DFT results

According to r2SCAN meta-GGA, Bi3O2F5 (Pnma, #62) has an electron mass within layers of 0.88 m_e, an electron density of states mass of 0.78 m_e, an effective density of conduction states at 300 K of 1.7e+19 per cm³, a distance to the next conduction band of 0.21 eV, a hole mass of 11 m_e and a hole mass within layers of 8.3 m_e.
According to r²SCAN+rVV10, SiAsS (P-1, #2) has an electron mass within layers of 0.48 m_e, an electron density of states mass of 1.4 m_e, an effective density of conduction states at 300 K of 4.1e+19 per cm³, a distance to the next conduction band of 0.37 eV, a hole mass of 1.2 m_e and a hole mass within layers of 1.6 m_e.
As measured, PbS (halite, Fm-3m) has a hole mass of 0.1 m_e (density-of-states). According to r²SCAN+rVV10, PbS (Pnma, #62) has an electron mass within layers of 0.21 m_e, an electron density of states mass of 0.52 m_e, an effective density of conduction states at 300 K of 9.3e+18 per cm³, a distance to the next conduction band of 0.40 eV, a hole mass of 0.38 m_e and a hole mass within layers of 0.28 m_e.
According to r²SCAN+rVV10, MnAs4S7 (C2/m, #12) has an electron mass within layers of 0.18 m_e, an electron density of states mass of 0.75 m_e, an effective density of conduction states at 300 K of 1.6e+19 per cm³, a distance to the next conduction band of its spin of 0.02 eV, a hole mass of 1.6 m_e and a hole mass within layers of 1.6 m_e.
At the r²SCAN+rVV10 level, NaLiSnSe2 (C2/m) shows an electron mass within layers of 0.21 m_e, an electron density of states mass of 0.27 m_e, an effective density of conduction states at 300 K of 3.5e+18 per cm³, a distance to the next conduction band of 0.60 eV, a hole mass of 1.9 m_e and a hole mass within layers of 2.1 m_e.
According to r²SCAN+rVV10, Gd(C2O4)Cl·3H2O (P21/c, #14) has an electron mass within layers of 5.3 m_e, an electron density of states mass of 7.8 m_e, an effective density of conduction states at 300 K of 5.5e+20 per cm³, a distance to the next conduction band of its spin of 0.00 eV, a distance to the conduction bottom of the other spin of 0.03 eV and a hole mass of 11 m_e.
At the r²SCAN+rVV10 level, PuO2(OH)2 (C2/m, #12) shows an electron mass within layers of 36 m_e, an electron density of states mass of 30 m_e, an effective density of conduction states at 300 K of 4.1e+21 per cm³, a distance to the next conduction band of its spin of 0.37 eV, a hole mass of 3.8 m_e and a hole mass within layers of 2.6 m_e.
At the r²SCAN+rVV10 level, NpP2O6F2 (C2/m) shows an electron mass within layers of 4.4 m_e, an electron density of states mass of 10 m_e, an effective density of conduction states at 300 K of 8.4e+20 per cm³, a distance to the next conduction band of its spin of 0.04 eV, a hole mass of 2.9 m_e and a hole mass within layers of 1.9 m_e.
At the r²SCAN+rVV10 level, ZrSnS4 (C2/m, #12) shows an electron mass within layers of 0.34 m_e, an electron density of states mass of 1.0 m_e, an effective density of conduction states at 300 K of 2.5e+19 per cm³, a distance to the next conduction band of 1.70 eV, a hole mass of 0.87 m_e and a hole mass within layers of 2.8 m_e.
According to r²SCAN+rVV10, MnNb2S6 (C2/m) has an electron mass within layers of 0.17 m_e, an electron density of states mass of 0.71 m_e, an effective density of conduction states at 300 K of 1.5e+19 per cm³, a distance to the next conduction band of its spin of 0.33 eV, a hole mass of 4.6 m_e and a hole mass within layers of 3.6 m_e.
At the r²SCAN+rVV10 level, PuSe2IBr (P-1, #2) shows an electron mass within layers of 28 m_e, an electron density of states mass of 15 m_e, an effective density of conduction states at 300 K of 1.4e+21 per cm³, a distance to the next conduction band of its spin of 0.00 eV, a hole mass of 19 m_e and a hole mass within layers of 14 m_e.
According to r²SCAN+U+rVV10, NpTiCl6 (C2/m, #12) has an electron mass within layers of 1.2 m_e, an electron density of states mass of 1.5 m_e, an effective density of conduction states at 300 K of 4.6e+19 per cm³, a distance to the next conduction band of its spin of 0.11 eV, a distance to the conduction bottom of the other spin of 0.84 eV and a hole mass of 4.5 m_e.